First-principles data

Formula & Symmetry & Case & Method & Result & expt. \\
\hline
SnAlTi6 & P4/mmm & - & PBEsol & bulk modulus 121 GPa & - \\
TiTa3CN3 & P4mm & - & r²SCAN+SOC & density of states within about 0.2 eV of the Fermi level 0.393 states/eV per atom & - \\
AlIn3P2Sb2 & P3m1 & - & PBEsol & shear modulus (Hill average) 23.27 GPa; Young's modulus (Hill average) 60.98 GPa; elastic constant C11 83.42 GPa; elastic constant C12 38.99 GPa; elastic constant C13 31.95 GPa; elastic constant C33 110.7 GPa & - \\
Mg2SiO4 & P-3m1 & - & r²SCAN+D3(BJ) & mean electronic relative permittivity 2.713; long-wavelength refractive index (mean over directions) 1.647; birefringence (extraordinary less ordinary index) 0.025 & Mg2SiO4 (forsterite, Pnma): size of the birefringence 0.035 (at 589 nm, gamma minus alpha); Mg2SiO4 (olivine): refractive index 1.651 (at 589 nm, mean index) \\
AlAuMo & I4mm & - & PBEsol & elastic constant C13 147.7 GPa; elastic constant C33 251.4 GPa; elastic constant C44 54.61 GPa; Drude plasma energy (mean over directions) 4.360 eV; Drude plasma energy (in the basal plane) 4.885 eV; Drude plasma energy (along c) 3.050 eV & - \\
YLaAg2Se4 & P2/m & on the lattice of Na2LaYSe4 & r²SCAN0 & computed band gap 3.45 eV & - \\
GaZnZrHf & I-4m2 & - & PET-OMAD-S (machine-learned potential) & lowest optical phonon at the zone centre (negative if imaginary) 125.9 cm⁻¹ & - \\
ordered Ir2Ge0.5Si0.5 & P4mm & - & vdW-DF3-opt2 & density of states within about 0.2 eV of the Fermi level 1.069 states/eV per atom & - \\